DFT results

interstitial O near the interface of amorphous HfO2 on monolayer MoS2, 5.5 Å into the amorphous HfO2 from interface 1, bonded to 1 Hf + 1 O at charge +1, bonded to 3 Hf at charge -2 by HSE06+D3(BJ) (remark: one site in one model; shallow levels aren't counted; includes a wider rearrangement of the stack; the defect moves or rebonds away from this site; its depth differs with its charge) -> ground-state charge for an electron chemical potential at the VBM of monolayer MoS2 0.00 e, charge state with the lowest formation energy for E_F at the CBM of ML MoS2 -2 e
first saddle point for oxidation of the Si-Ge bond of SiH(GeH3)(OH)-GeH3, a cluster model of SiGe, by H2SO5 in water, 3 further explicit waters, etchant at 1 mol/L, its parts already together, multistep oxidation; at this point: Si-O forms and H transfer by B3LYP-D4/C-PCM -> distance between the central Si and the leaving Ge 2.397 angstrom, imaginary frequency magnitude 34 cm-1, incipient Si–O bond length 3.410 angstrom, attack angle relative to the bond to the leaving group 80 degrees
w-AlN, Ca-H pair (Ca_{Al}–H_{i}), charge +1, spin 1/2, about C1 symmetry, nucleus: N with 4 Al at 1.86 to 1.90 Å, 2.8 Å from the atom with the most spin by PBEsol on HSE06 geometries -> a_iso(¹⁴N) 2.18 MHz, ¹⁴N anisotropic hyperfine constant b (A∥ = a + 2b) 3.47 MHz, e²Qq/h (¹⁴N) -0.11 MHz, atomic spin population (Voronoi partitioning) 0.066 electrons
layered hexagonal (held flat) GaN with Li on 8.33% of the cation sites and Zr on 16.7% of the cation sites, stress-free, one quasi-random Ga36Zr8Li4N48 cell by HSE06 on r2SCAN+rVV10 geometries (remark: this method missed its lab check) -> calculated electronic band gap (counting any defect levels) 2.06 eV